First-principles data

Compound, Space group, Case, Functional, Remark, net spin magnetisation per cell [μ_B], max. atomic spin moment ms [μ_B]
CaFeOSe, Pnma, "neutral Fe self-interstitial, cell size N_atoms = 32", r2SCAN+rVV10, -, 2, 3.281
AlInPSb, P1, "neutral In-site vacancy (site 2 of 4), cell size N_atoms = 32", GGA-PBEsol, doubtful: it relaxed to a cell whose proportions differ from the given one's by over 8%, 0.294, 0.049
AuBiCs2, Cmcm, "Te incorporated on the Bi sublattice, site fraction 1/8", GGA-PBEsol, doubtful, 0.242, 0.016
MgZn2WO6, R3, "neutral Zn vacancy (3-fold site), 40-atom cell", GGA-PBEsol, -, 2, 0.299
AlLa3NiS7, P63, "As incorporated on the S sublattice (site 3 of 3), site fraction 1/28", GGA-PBEsol, not the ground state, 7, 1.176
CsVP2S7, C2, "Ge substituting for P, 1 in 6", GGA-PBEsol, -, 5, 1.507
Br6NaRb2Rh, P-3m1, "neutral Rb-site vacancy, cell size N_atoms = 30", r2SCAN+rVV10, -, 1, 0.206
Bi2O6Sr, P-31m, "Ru incorporated on the Bi sublattice, site fraction 1/6", GGA-PBEsol, -, 3, 1.411
BaCaMnTe3, Cmcm, "neutral Ca-on-Ba antisite, 36-atom cell", r²SCAN, not the ground state, 30, 4.469
CoFe4Ni2Pt, Pmm2, "Cu incorporated on the Fe sublattice (next to 4 Co, 4 Fe, 2 Ni and 2 Pt), site fraction 1/16", vdW-DF, -, 54.63, 2.823
CaMo2O4, Imma, "Cr substituting for Mo, 1 in 8", rev-vdW-DF2, -, 0.000, 2.632
B2FeInO6, R-3, "Pb incorporated on the In sublattice, site fraction 1/4", LDA, "not the ground state; doubtful: the moment doesn't fit the electron count, so bands are partly filled on this k-mesh", 16.29, 3.877